Relaxed structures from a DFT study of Ti on Si's site near the interface of pseudomorphic Si0.75Ge0.25 on Si(001)

They can include metastable forms and reference structures, such as a clean host or a free molecule. Learned potentials proposed many of the starting structures, and made any amorphous part.

A periodic cell (Ge30Si209Ti, charge -2), relaxed in HSE06:
240
Lattice="12.174 0 0 0 12.174 0 0 0 32.9198" pbc="T T T"
Si 7.912 0.605 0.688
Si 11.56 1.863 0.695
Si 3.035 3.037 0.714
Si 6.675 4.295 0.691
Ge 10.34 5.482 0.717
Si 1.826 6.69 0.712
Si 5.466 7.933 0.709
Ge 9.117 9.143 0.717
Ge 0.627 10.313 0.693
Si 4.267 11.571 0.719
Ge 0.01 0.032 2.09
Si 3.657 1.221 2.082
Ge 7.308 2.451 2.084
Si 10.966 3.64 2.109
Si 2.402 4.855 2.061
Si 6.103 6.116 2.055
Si 9.748 7.317 2.125
Si 1.228 8.483 2.113
Si 4.853 9.745 2.09
Si 8.467 10.987 2.091
Ge 4.245 5.505 3.438
Si 7.907 6.718 3.437
Si 1.864 0.618 3.468
Si 5.466 1.803 3.462
Si 9.162 3.037 3.479
Si 0.6 4.284 3.461
Si 11.579 7.9 3.48
Si 3.037 9.143 3.469
Si 6.666 10.361 3.462
Ge 10.302 11.577 3.501
Si 6.086 0.01 4.839
Si 3.607 7.326 4.842
Si 7.293 8.523 4.787
Si 10.972 9.715 4.83
Si 2.466 10.982 4.824
Si 9.718 1.253 4.896
Ge 1.206 2.442 4.869
Ge 4.866 3.632 4.878
Ge 8.53 4.886 4.855
Si 0.002 6.084 4.858
Si 7.885 0.649 6.222
Si 1.819 6.69 6.226
Ge 5.479 7.892 6.205
Ge 9.133 9.084 6.202
Ge 0.62 10.377 6.225
Si 4.259 11.626 6.2
Si 11.532 1.834 6.274
Si 3.026 3.058 6.286
Si 6.705 4.26 6.266
Si 10.382 5.472 6.254
Si 12.172 0.037 7.647
Si 3.652 1.235 7.617
Si 7.302 2.447 7.62
Si 10.958 3.658 7.639
Si 2.426 4.886 7.624
Si 6.079 6.06 7.625
Si 9.72 7.253 7.622
Si 1.206 8.505 7.584
Ge 4.88 9.795 7.6
Ge 8.538 10.983 7.613
Si 1.833 0.641 8.989
Si 5.472 1.867 8.973
Si 9.126 3.037 8.992
Si 0.612 4.274 9
Si 4.261 5.455 8.985
Si 7.902 6.653 8.974
Ge 11.553 7.923 9.006
Ge 3.003 9.152 9.003
Si 6.71 10.365 9.002
Si 10.375 11.581 9.024
Si 8.489 4.847 10.348
Ge 6.109 0.04 10.37
Si 9.727 1.217 10.361
Si 1.254 2.463 10.356
Si 4.869 3.658 10.374
Si 0.027 6.081 10.386
Ge 3.658 7.274 10.412
Ge 7.313 8.509 10.375
Si 10.949 9.77 10.414
Si 2.373 10.997 10.374
Ge 11.588 1.798 11.738
Si 3.049 3.074 11.75
Si 6.695 4.26 11.745
Ge 10.319 5.516 11.736
Si 7.943 0.642 11.778
Si 1.807 6.679 11.797
Si 5.502 7.878 11.798
Si 9.133 9.169 11.78
Si 0.606 10.35 11.77
Ge 4.217 11.587 11.765
Si 3.615 1.266 13.134
Si 7.323 2.462 13.127
Si 6.11 6.061 13.149
Si 9.697 7.348 13.143
Si 1.239 8.532 13.123
Si 8.51 10.986 13.138
Ge 10.953 3.657 13.172
Si 2.451 4.872 13.151
Ge 4.876 9.716 13.188
Si 0.008 12.14 13.163
Si 1.837 0.597 14.496
Ge 5.477 1.837 14.526
Si 9.09 3.084 14.541
Si 0.645 4.255 14.513
Si 4.284 5.477 14.51
Si 7.909 6.71 14.529
Ge 11.555 7.961 14.511
Si 10.327 11.575 14.493
Si 3.016 9.105 14.554
Si 6.73 10.364 14.553
Ge 9.716 1.231 15.913
Ge 1.231 2.422 15.925
Si 4.873 3.686 15.925
Si 8.512 4.898 15.913
Ge 0.01 6.07 15.918
Si 3.674 7.281 15.888
Si 7.313 8.529 15.907
Si 10.917 9.803 15.897
Si 2.444 10.969 15.871
Si 6.083 12.156 15.928
Si 0.568 10.495 17.188
Si 7.879 0.604 17.31
Si 11.545 1.866 17.326
Si 3.091 3.027 17.31
Si 6.696 4.278 17.284
Si 10.32 5.489 17.304
Si 1.903 6.609 17.268
Si 5.486 7.912 17.266
Si 9.127 9.146 17.282
Si 4.253 11.543 17.276
Si 3.67 1.191 18.65
Si 6.071 6.09 18.646
Ti 1.214 8.572 18.636
Si 4.901 9.735 18.639
Si 12.165 0.043 18.662
Si 7.296 2.446 18.651
Si 10.938 3.683 18.67
Si 2.452 4.828 18.672
Si 9.703 7.314 18.651
Si 8.528 10.963 18.657
Si 1.835 0.612 20.012
Si 5.48 1.826 20.018
Si 9.12 3.045 20.023
Si 0.603 4.269 20.02
Si 4.262 5.478 20.022
Si 7.885 6.7 20.011
Si 6.713 10.35 20.011
Si 10.353 11.566 20.016
Si 11.477 7.868 20.078
Si 3.148 9.172 20.09
Si 9.735 1.215 21.377
Si 1.215 2.437 21.374
Si 4.871 3.654 21.38
Si 8.515 4.877 21.377
Si 12.162 6.069 21.409
Si 3.67 7.298 21.402
Si 7.299 8.524 21.382
Si 10.936 9.741 21.395
Si 2.445 10.982 21.404
Si 6.088 12.173 21.377
Si 7.911 0.607 22.741
Si 11.563 1.825 22.736
Si 3.04 3.052 22.738
Si 6.696 4.263 22.743
Si 1.824 6.703 22.744
Si 0.606 10.349 22.738
Si 10.338 5.463 22.76
Si 5.489 7.906 22.76
Si 9.115 9.143 22.756
Si 4.266 11.59 22.758
Si 12.17 -0.001 24.097
Si 3.654 1.236 24.109
Si 7.302 2.434 24.1
Si 10.948 3.638 24.11
Si 2.432 4.876 24.099
Si 6.096 6.083 24.113
Si 9.736 7.306 24.1
Si 1.214 8.527 24.1
Si 4.866 9.745 24.099
Si 8.509 10.963 24.114
Si 1.822 0.616 25.456
Si 5.479 1.838 25.466
Si 9.126 3.034 25.467
Si 0.606 4.264 25.457
Si 4.26 5.481 25.46
Si 7.919 6.695 25.469
Si 11.562 7.916 25.458
Si 3.04 9.139 25.457
Si 6.685 10.354 25.468
Si 10.344 11.57 25.462
Si 6.077 0.006 26.825
Si 9.734 1.215 26.83
Si 1.214 2.441 26.82
Si 4.868 3.66 26.825
Si 8.521 4.864 26.824
Si 12.171 6.09 26.818
Si 3.649 7.31 26.813
Si 7.302 8.524 26.82
Si 10.953 9.742 26.819
Si 2.431 10.965 26.816
Si 7.904 0.61 28.183
Si 11.564 1.834 28.182
Si 3.042 3.05 28.179
Si 6.692 4.264 28.183
Si 10.346 5.477 28.179
Si 1.825 6.704 28.174
Si 5.475 7.915 28.174
Si 9.127 9.137 28.18
Si 0.607 10.355 28.175
Si 4.252 11.574 28.183
Si 0.002 0.006 29.535
Si 3.647 1.227 29.543
Si 7.295 2.435 29.542
Si 10.954 3.657 29.547
Si 2.433 4.879 29.534
Si 6.076 6.09 29.537
Si 9.73 7.304 29.531
Si 1.218 8.53 29.534
Si 4.868 9.74 29.529
Si 8.516 10.962 29.542
Si 1.824 0.615 30.901
Si 5.471 1.833 30.909
Si 9.121 3.045 30.899
Si 0.614 4.271 30.898
Si 4.253 5.485 30.904
Si 7.9 6.703 30.889
Si 11.561 7.913 30.881
Si 3.05 9.131 30.894
Si 6.687 10.354 30.894
Si 10.349 11.58 30.891
Si 8.49 4.872 32.241
Si 0.017 6.103 32.248
Si 7.271 8.52 32.246
Si 10.95 9.74 32.221
Si 2.472 10.965 32.244
Si 6.083 0.001 32.263
Si 9.74 1.224 32.263
Si 1.217 2.443 32.259
Si 4.852 3.658 32.268
Si 3.646 7.309 32.271

A periodic cell (Ge60Si419Ti), relaxed in HSE06:
480
Lattice="12.174 12.174 0 -12.174 12.174 0 0 0 32.9198" pbc="T T T"
Si -0.61 1.855 0.691
Ge -1.831 5.475 0.714
Si 1.829 6.684 0.708
Si -6.706 7.926 0.705
Si 5.469 7.927 0.705
Ge -3.054 9.135 0.713
Ge 9.12 9.136 0.713
Ge 0.63 10.307 0.69
Si -7.904 11.565 0.714
Si 4.27 11.565 0.714
Si -4.26 12.773 0.685
Si 7.914 12.773 0.685
Si -0.611 14.029 0.691
Si -9.136 15.205 0.71
Si 3.037 15.205 0.71
Si -5.495 16.462 0.687
Si 6.679 16.462 0.688
Ge -1.831 17.649 0.713
Si 1.829 18.857 0.707
Ge 0.63 22.482 0.689
Ge 0.013 0.026 2.086
Si -1.205 3.633 2.105
Si 2.405 4.849 2.058
Si -6.068 6.11 2.052
Si 6.106 6.111 2.052
Si -2.422 7.31 2.119
Si 1.231 8.478 2.107
Si -7.318 9.739 2.086
Si 4.856 9.739 2.086
Si -3.704 10.98 2.086
Si 8.47 10.98 2.086
Ge 0.013 12.2 2.086
Si -8.514 13.389 2.078
Si 3.659 13.389 2.078
Ge -4.864 14.618 2.081
Ge 7.31 14.618 2.081
Si -1.205 15.807 2.104
Si 2.405 17.024 2.058
Si -2.422 19.484 2.119
Si 1.231 20.652 2.107
Ge 4.248 5.497 3.436
Si -4.263 6.711 3.434
Ge 4.248 17.671 3.436
Si -4.263 18.885 3.435
Si -3.01 3.03 3.476
Si 0.603 4.276 3.459
Si -0.592 7.894 3.476
Si -9.134 9.136 3.465
Si 3.04 9.136 3.465
Si -5.505 10.354 3.46
Si 6.669 10.354 3.459
Ge -1.869 11.569 3.497
Ge 10.305 11.569 3.497
Si -10.308 12.785 3.466
Si 1.865 12.785 3.466
Si -6.705 13.97 3.46
Si 5.469 13.97 3.46
Si -3.01 15.204 3.476
Si 0.602 16.45 3.458
Si -0.592 20.068 3.476
Si 3.61 7.32 4.839
Si -4.879 8.517 4.786
Si 7.295 8.518 4.786
Si -1.199 9.709 4.827
Si -9.706 10.975 4.822
Si 2.468 10.975 4.822
Si -6.086 12.177 4.838
Si 6.088 12.177 4.837
Si 3.61 19.494 4.839
Si -1.199 21.883 4.827
Ge 1.21 2.435 4.868
Ge -3.641 4.88 4.852
Si 0.006 6.078 4.855
Si -2.454 13.42 4.895
Si 9.72 13.42 4.895
Ge 1.208 14.61 4.868
Ge -7.305 15.8 4.876
Ge 4.869 15.8 4.876
Ge -3.641 17.054 4.853
Si 0.005 18.252 4.856
Si 1.822 6.683 6.224
Ge -6.694 7.884 6.204
Ge 5.48 7.885 6.202
Ge -3.039 9.078 6.2
Ge 0.621 10.369 6.222
Si -7.912 11.618 6.199
Si 4.261 11.618 6.198
Si -4.288 12.817 6.222
Si 7.886 12.816 6.222
Si 1.822 18.856 6.224
Ge -3.039 21.253 6.201
Ge 0.621 22.543 6.222
Si -0.64 1.826 6.271
Si 3.03 3.05 6.286
Si -1.789 5.465 6.251
Si -0.641 14.001 6.272
Si 3.028 15.225 6.284
Si -5.466 16.427 6.263
Si 6.708 16.427 6.263
Si -1.79 17.638 6.252
Si 0 0.03 7.643
Si -1.214 3.651 7.636
Si 2.429 4.879 7.623
Si -2.451 7.247 7.618
Si 1.209 8.498 7.582
Ge -7.292 9.788 7.598
Ge 4.881 9.788 7.597
Ge -3.633 10.976 7.61
Ge 8.54 10.977 7.612
Si -0.001 12.204 7.643
Si -8.517 13.4 7.62
Si 3.654 13.4 7.616
Si -4.87 14.615 7.62
Si 7.303 14.614 7.619
Si -1.216 15.825 7.64
Si 2.428 17.053 7.623
Si -6.093 18.227 7.622
Si 6.08 18.226 7.625
Si -2.452 19.42 7.618
Si 1.209 20.672 7.581
Si 0.614 4.268 8.999
Si 4.263 5.448 8.985
Si -4.269 6.647 8.973
Ge -0.619 7.916 9.003
Ge 3.005 9.145 9.001
Si -5.461 10.357 9
Si 6.711 10.356 9.001
Si -1.798 11.574 9.023
Si 10.377 11.576 9.024
Si -10.34 12.807 8.989
Si 1.834 12.806 8.988
Si -6.696 14.031 8.979
Si 5.473 14.032 8.975
Si -3.049 15.204 8.997
Si 9.128 15.203 8.991
Si 0.614 16.441 9.001
Si 4.261 17.618 8.988
Si -4.271 18.821 8.973
Ge -0.619 20.09 9.003
Ge 3.005 21.319 9
Si -3.683 4.841 10.347
Si 1.255 2.456 10.356
Si 0.028 6.076 10.384
Ge 3.66 7.268 10.409
Ge -4.857 8.503 10.374
Ge 7.315 8.502 10.375
Si -1.222 9.764 10.412
Si -9.799 10.989 10.372
Si 2.374 10.989 10.373
Ge -6.055 12.203 10.376
Ge 6.111 12.205 10.37
Si -2.444 13.384 10.365
Si 9.731 13.388 10.365
Si 1.255 14.628 10.357
Si -7.304 15.825 10.376
Si 4.866 15.819 10.38
Si -3.69 17.017 10.353
Si 0.027 18.25 10.384
Ge 3.66 19.443 10.408
Si -1.222 21.937 10.411
Ge -0.583 1.798 11.743
Si 3.048 3.066 11.749
Ge -1.854 5.509 11.734
Ge -0.583 13.964 11.739
Si 6.695 16.426 11.742
Ge -1.855 17.684 11.734
Si 1.809 6.673 11.794
Si -6.672 7.872 11.793
Si 5.5 7.872 11.797
Si -3.037 9.163 11.78
Si 9.136 9.162 11.777
Si 0.607 10.342 11.769
Ge -7.953 11.581 11.76
Ge 4.218 11.58 11.762
Si -4.221 12.804 11.79
Si 7.944 12.809 11.777
Si 3.045 15.229 11.759
Si -5.486 16.432 11.753
Si 1.809 18.846 11.793
Si 0.607 22.518 11.768
Si 2.449 4.866 13.15
Si -2.476 7.34 13.14
Si 1.239 8.525 13.123
Si 8.513 10.978 13.137
Si -8.558 13.43 13.132
Si 3.609 13.416 13.149
Si -4.851 14.63 13.126
Si 7.322 14.63 13.124
Si 2.45 17.039 13.149
Si 6.111 18.23 13.143
Si -2.478 19.514 13.141
Si 1.24 20.699 13.121
Ge -1.218 3.66 13.178
Ge -7.293 9.713 13.182
Ge 4.877 9.712 13.184
Si -3.645 10.972 13.155
Si 0.011 12.132 13.164
Ge -1.222 15.826 13.168
Si -6.078 18.235 13.161
Si 0.009 24.308 13.161
Si 0.649 4.259 14.524
Si 4.263 5.478 14.528
Si -4.266 6.704 14.526
Ge -0.619 7.948 14.51
Si -1.821 11.556 14.519
Si 10.33 11.568 14.495
Si 1.827 12.746 14.52
Si -10.337 12.764 14.497
Ge -6.698 14.007 14.525
Ge 5.477 14.003 14.526
Si -3.082 15.249 14.539
Si 9.09 15.251 14.539
Si 0.644 16.422 14.513
Si 4.286 17.642 14.505
Si -4.268 18.877 14.53
Ge -0.62 20.125 14.509
Si 3.019 21.278 14.55
Si 3.016 9.104 14.553
Si -5.442 10.359 14.554
Si 6.731 10.358 14.55
Ge 1.229 2.416 15.92
Si -3.663 4.893 15.908
Ge 0.018 6.074 15.93
Si 3.656 7.293 15.907
Si -4.856 8.525 15.904
Si 7.31 8.524 15.905
Si -1.227 9.774 15.925
Si 2.431 10.94 15.902
Si -9.728 10.965 15.873
Si 6.085 12.15 15.924
Si -6.089 12.154 15.925
Ge -2.456 13.397 15.912
Ge 9.714 13.398 15.911
Ge 1.232 14.591 15.922
Si -7.303 15.856 15.923
Si 4.875 15.855 15.923
Si -3.663 17.064 15.911
Ge 0.008 18.236 15.917
Si 3.69 19.456 15.876
Si -1.26 21.963 15.896
Si 1.923 18.77 17.243
Si 0.564 22.653 17.185
Si -0.629 1.857 17.319
Si -1.855 5.479 17.295
Si 1.863 6.702 17.31
Si -6.684 7.916 17.264
Si 5.481 7.913 17.265
Si -3.043 9.136 17.279
Si 9.124 9.133 17.281
Si 0.608 10.358 17.279
Si 4.256 11.54 17.272
Si -7.923 11.558 17.272
Si -4.294 12.771 17.307
Si 7.877 12.77 17.307
Si -0.616 14.002 17.318
Si -9.098 15.228 17.302
Si 3.09 15.197 17.305
Si -5.479 16.448 17.28
Si 6.698 16.449 17.28
Si -1.852 17.638 17.301
Si -6.084 6.096 18.643
Si 6.067 6.088 18.642
Si -2.437 7.315 18.646
Si 1.222 8.532 18.645
Si -7.277 9.745 18.633
Si 4.868 9.726 18.641
Si -8.512 13.388 18.644
Si 3.672 13.364 18.647
Si -4.878 14.616 18.646
Si 7.296 14.616 18.646
Si -2.473 19.469 18.645
Ti 1.206 20.715 18.637
Si -0.015 0.035 18.659
Si -1.238 3.674 18.665
Si 2.436 4.867 18.663
Si 8.51 10.948 18.654
Si -3.644 10.956 18.653
Si 0.006 12.173 18.656
Si -1.228 15.825 18.665
Si 2.461 17 18.67
Si 0.602 4.266 20.014
Si 4.256 5.478 20.018
Si -4.261 6.702 20.009
Si -0.606 7.914 20.004
Si 3.044 9.133 20.01
Si -5.463 10.349 20.009
Si 6.687 10.34 20.012
Si -1.82 11.564 20.012
Si 10.339 11.561 20.01
Si -10.343 12.789 20.006
Si 1.835 12.783 20.009
Si -6.695 14 20.013
Si 5.482 13.996 20.015
Si -3.054 15.213 20.017
Si 9.118 15.216 20.017
Si 0.607 16.433 20.014
Si 4.276 17.651 20.018
Si -4.291 18.866 20.009
Si -9.026 9.161 20.086
Si -0.718 20.047 20.09
Si 1.216 2.437 21.369
Si -3.657 4.872 21.371
Si 0 6.092 21.372
Si 3.649 7.307 21.373
Si -4.873 8.521 21.375
Si 7.298 8.52 21.376
Si -1.217 9.736 21.37
Si -9.73 10.981 21.392
Si 2.438 10.958 21.372
Si -6.086 12.173 21.371
Si 6.089 12.17 21.373
Si -2.438 13.387 21.373
Si 9.733 13.387 21.372
Si 1.217 14.606 21.371
Si -7.305 15.825 21.375
Si 4.875 15.823 21.376
Si -3.658 17.044 21.371
Si -0.009 18.236 21.4
Si 3.673 19.463 21.399
Si -1.243 21.923 21.397
Si -0.611 1.824 22.728
Si 3.04 3.048 22.733
Si -1.828 5.478 22.729
Si 1.824 6.7 22.734
Si 5.474 7.913 22.736
Si -3.044 9.129 22.732
Si 0.609 10.347 22.73
Si -7.908 11.583 22.748
Si 4.261 11.568 22.733
Si -4.262 12.777 22.734
Si 7.912 12.778 22.737
Si -0.61 13.997 22.732
Si 3.042 15.221 22.731
Si -5.48 16.433 22.735
Si 6.698 16.433 22.738
Si -1.836 17.633 22.75
Si 1.825 18.871 22.737
Si 0.607 22.522 22.732
Si -6.682 7.903 22.754
Si 9.111 9.138 22.753
Si -0.003 0.001 24.093
Si -1.218 3.651 24.089
Si 2.432 4.873 24.092
Si -6.078 6.079 24.108
Si 6.085 6.086 24.093
Si -2.435 7.302 24.092
Si 1.215 8.524 24.093
Si -7.305 9.741 24.093
Si 4.867 9.741 24.093
Si -3.652 10.954 24.095
Si 8.51 10.961 24.11
Si -0.002 12.172 24.092
Si -8.52 13.405 24.103
Si 3.65 13.394 24.091
Si -4.87 14.605 24.093
Si 7.305 14.605 24.094
Si -1.224 15.812 24.105
Si 2.433 17.044 24.094
Si -2.437 19.475 24.093
Si 1.215 20.698 24.094
Si -3.042 3.04 25.453
Si 0.607 4.262 25.451
Si 4.259 5.479 25.452
Si -4.252 6.69 25.461
Si -0.611 7.913 25.452
Si -9.131 9.133 25.451
Si 3.041 9.134 25.451
Si -5.48 10.346 25.454
Si 6.685 10.349 25.463
Si -1.827 11.564 25.455
Si 10.347 11.567 25.457
Si -10.351 12.787 25.453
Si 1.824 12.785 25.451
Si -6.694 14.005 25.458
Si 5.476 14 25.451
Si -3.049 15.207 25.461
Si 0.607 16.434 25.454
Si 4.26 17.65 25.454
Si -4.262 18.867 25.453
Si -0.611 20.087 25.453
Si 1.216 2.439 26.813
Si -3.65 4.862 26.817
Si -0.002 6.087 26.813
Si 3.65 7.306 26.808
Si -4.868 8.52 26.812
Si 7.304 8.52 26.812
Si -1.218 9.738 26.813
Si -9.74 10.96 26.81
Si 2.433 10.96 26.81
Si -6.09 12.173 26.812
Si 6.079 12.176 26.817
Si -2.437 13.386 26.821
Si 9.739 13.392 26.818
Si 1.217 14.61 26.814
Si -7.304 15.83 26.814
Si 4.868 15.824 26.812
Si -3.656 17.038 26.814
Si -0.002 18.261 26.814
Si 3.65 19.479 26.808
Si -1.218 21.913 26.814
Si -0.607 1.83 28.177
Si 3.044 3.046 28.172
Si -1.826 5.472 28.175
Si 1.826 6.698 28.169
Si -6.696 7.909 28.166
Si 5.477 7.909 28.167
Si -3.045 9.132 28.174
Si 9.129 9.132 28.173
Si 0.61 10.349 28.169
Si -7.916 11.567 28.173
Si 4.254 11.568 28.177
Si -4.267 12.779 28.176
Si 7.908 12.783 28.172
Si -0.608 14.003 28.176
Si 3.044 15.218 28.173
Si -5.482 16.433 28.176
Si 6.692 16.43 28.173
Si -1.83 17.648 28.171
Si 1.826 18.872 28.169
Si 0.61 22.523 28.17
Si -1.217 3.653 29.542
Si 2.436 4.874 29.529
Si 6.078 6.085 29.531
Si -2.441 7.3 29.527
Si 1.221 8.525 29.529
Si -7.302 9.735 29.523
Si 4.871 9.735 29.523
Si -3.655 10.957 29.536
Si 8.52 10.96 29.533
Si -12.169 12.175 29.529
Si 0.004 12.175 29.53
Si -8.522 13.395 29.534
Si 3.65 13.396 29.537
Si -4.876 14.605 29.535
Si 7.298 14.605 29.535
Si -1.219 15.827 29.539
Si 2.436 17.047 29.528
Si 6.078 18.257 29.528
Si -2.441 19.474 29.526
Si 1.221 20.699 29.529
Si 0.617 4.265 30.893
Si 4.255 5.48 30.899
Si -4.273 6.696 30.883
Si -0.611 7.908 30.877
Si -9.12 9.125 30.888
Si 3.053 9.125 30.889
Si -5.485 10.348 30.889
Si 6.69 10.35 30.888
Si -1.823 11.573 30.886
Si 10.351 11.574 30.885
Si -10.346 12.783 30.894
Si 1.826 12.784 30.896
Si -6.701 14.001 30.903
Si 5.473 14.001 30.903
Si -3.051 15.213 30.893
Si 9.124 15.213 30.893
Si 0.616 16.439 30.891
Si 4.255 17.654 30.898
Si -4.272 18.871 30.884
Si -0.611 20.082 30.876
Si -3.68 4.866 32.237
Si 0.02 6.098 32.244
Si -4.901 8.514 32.241
Si 7.274 8.516 32.241
Si -1.221 9.735 32.218
Si -9.699 10.96 32.238
Si 2.475 10.96 32.239
Si -3.681 17.041 32.236
Si 0.019 18.272 32.244
Si -1.221 21.909 32.218
Si 1.221 2.437 32.254
Si 3.649 7.304 32.266
Si -6.088 12.17 32.258
Si 6.086 12.171 32.258
Si -2.432 13.392 32.259
Si 9.743 13.392 32.258
Si 1.219 14.612 32.254
Si -7.319 15.827 32.263
Si 4.855 15.828 32.263
Si 3.649 19.478 32.266
